DFT results

Ge₃SSeTe (space group Cm, No. 8), (010) facet, t_film = 4.0 Å by LDA → IP 4.99 eV
wolframite TaInO₄, (001) facet, t_film = 10.4 Å by optB88-vdW → IP 6.76 eV
MoSSe (space group P6₃mc, No. 186), isolated sheet, 2-layer stack by PBE+D3(BJ) (remark: doubtful) → IP 5.82 eV
ZnCdTe₂ (space group P3m1, No. 156), (112̄0) facet, t_film = 13.3 Å by PBE0@PBE → IP 6.07 eV
WSSe (space group R3m, No. 160), isolated sheet, 2-layer stack by LDA (remark: doubtful) → IP 5.85 eV
wurtzite InSb, (112̄0) facet, t_film = 9.2 Å by PBEsol → IP 4.79 eV; vs experiment: InSb (F-43m): ionisation energy = 4.77 eV (photothreshold)
SnSSe, isolated sheet by PBE (remark: doubtful) → IP 6.24 eV
rutile SnO2 (space group P42/mnm), (001) surface, 4.8 Å film by LDA → IP 6.36 eV; vs experiment: SnO2 (P42/mnm): ionisation energy = 8.6 eV
InS (space group R3m), sheet, 1 layer by revPBE+D3(BJ) → IP 6.45 eV
bridgmanite (MgSiO3) (space group Pnma), (001) surface, 9.5 Å film by r2SCAN → IP 7.00 eV
HgCd₂Te₃ (space group I4̄m2, No. 119), (100) facet, t_film = 9.4 Å by r2SCAN+D4 → IP 5.44 eV
GeSiO₄ (space group C222₁, No. 20), (110) facet, t_film = 5.0 Å by r2SCAN → IP 8.78 eV
ScBiSb2Te6 (space group Cm), sheet, 2 layers by r2SCAN+rVV10 (remark: doubtful) → IP 5.75 eV
MgI₂, Cu_Mg in a sheet, substitution level 1/12 by HSE06+D3(BJ) → IP 6.78 eV
SnGeS₄ (space group P2/m, No. 10), isolated sheet, 1L by PBE0@PBE → IP 7.44 eV
Al₅PAs₃Sb (space group Imm2, No. 44), (010) facet, t_film = 8.2 Å by PBEsol → IP 4.88 eV
Si₂CO₂, isolated sheet by PBE+D3(BJ) → IP 7.44 eV
rock-salt CaSe (space group Fm3̄m, No. 225), (001) facet, t_film = 11.8 Å by r2SCAN → IP 5.01 eV
Ta₂O₅ (space group Cmmm, No. 65), (010) facet, t_film = 6.5 Å by PBEsol → IP 5.65 eV
LiGaO2 (space group I41/amd), (001) surface, 4.3 Å film by HSE06 → IP 6.87 eV
Mg₃HgS₂Se₂ (space group P3m1, No. 156), (112̄0) facet, t_film = 6.2 Å by HSE06@PBE → IP 6.53 eV
Cd₃SeTe₂ (space group Imm2, No. 44), (010) facet, t_film = 20.2 Å by LDA → IP 5.43 eV
rutile MgF₂ (space group P4₂/mnm, No. 136), (100) facet, t_film = 11.7 Å by PBE → IP 9.51 eV
H₂Al₂SO₃, neutral Vac_Al (4-fold site) in a sheet, supercell of 32 atoms by PBEsol → IP 5.77 eV